Simulation summary

Within LDA, CoGaRuZr (F-43m, No. 216) is found to have a density of states within about 0.2 eV of the Fermi level of 0.156 states/eV per atom and a mean Fermi velocity of 3.533 10⁵ m/s.
Within HSE, AsSc2Se (P63/mmc, No. 194) (on the lattice of Sc2AsTe) is found to have a density of states within about 0.2 eV of the Fermi level of 0.470 states/eV per atom.
Within r²SCAN+SOC, GaPt2Sc3 (P4/mmm, No. 123) is found to have a density of states within about 0.2 eV of the Fermi level of 0.477 states/eV per atom.
TiAl3-type Pd3V (-2% biaxial strain in the (001) plane) was studied in HISS, where its density of states within about 0.2 eV of the Fermi level equals 0.330 states/eV per atom, its spin polarisation near the Fermi level equals -18.14 % and its largest spin moment on one atom equals 2.409 μB.
Ca2AlN4 (I4/mmm) (on the lattice of Ca2AlO4) was studied in LDA, where its density of states within about 0.2 eV of the Fermi level equals 0.778 states/eV per atom.
GaY3 (P4/mmm, No. 123) was studied in HSE, where its density of states within about 0.2 eV of the Fermi level equals 0.829 states/eV per atom and its mean Fermi velocity equals 3.126 10⁵ m/s.
Within rev-vdW-DF2, HfTaGe (Ima2) is found to have a density of states within about 0.2 eV of the Fermi level of 0.512 states/eV per atom.
Within HSE, BaPt2Y (Amm2, No. 38) is found to have a density of states within about 0.2 eV of the Fermi level of 0.391 states/eV per atom and a mean Fermi velocity of 5.385 10⁵ m/s.